DFT results

Crystal, Symmetry, System, Method, Result
Ti-Pt-Zn compound Ti4PtZn, #65, -, WC, density of states within about 0.2 eV of the Fermi level 0.885 states/eV per atom
HfTaB4 (hafnium tantalum boride), #191, -, HSE, density of states within about 0.2 eV of the Fermi level 0.177 states/eV per atom
CaBi, P63/mmc, "+1.6% biaxial strain in the (0001) plane, other dimensions held", r2SCAN+SOC, "density of states within about 0.2 eV of the Fermi level 0.323 states/eV per atom; mean Fermi velocity 7.539 10⁵ m/s; mean in-plane stress, positive in tension 1.276 GPa"
Ta4CuIrAl4, Amm2, -, mBEEF, density of states within about 0.2 eV of the Fermi level 0.486 states/eV per atom
Nb-Ru compound Nb2Ru, #164, at a pressure of 6 GPa, HISS, density of states within about 0.2 eV of the Fermi level 0.284 states/eV per atom
SnFe3Ge2 (tin iron germanide), #191, -, GGA-PBEsol, density of states within about 0.2 eV of the Fermi level 1.068 states/eV per atom; spin polarisation near the Fermi level -65.31 %; largest spin moment on one atom 1.209 μB
TiNbC (titanium niobium carbide), #166, -, rev-vdW-DF2, density of states within about 0.2 eV of the Fermi level 0.692 states/eV per atom
Y2ZnSi, Amm2, -, rev-vdW-DF2, density of states within about 0.2 eV of the Fermi level 0.971 states/eV per atom; mean Fermi velocity 2.283 10⁵ m/s
LuO (lutetium oxide), #194, in the ScO lattice, HSE, density of states within about 0.2 eV of the Fermi level 0.227 states/eV per atom
Ba-Cd-In compound BaCdIn3, #119, +1% uniaxial deformation along [100], HSE, "density of states within about 0.2 eV of the Fermi level 0.283 states/eV per atom; energy relative to the unstrained cell 0.583 meV/atom; uniaxial stress, positive in tension 0.596 GPa"
Ta-Ir compound TaIr3, #194, -, LAK, density of states within about 0.2 eV of the Fermi level 0.318 states/eV per atom
Zr2NbC, P-6m2, -, GGA-PBEsol, density of states within about 0.2 eV of the Fermi level 0.996 states/eV per atom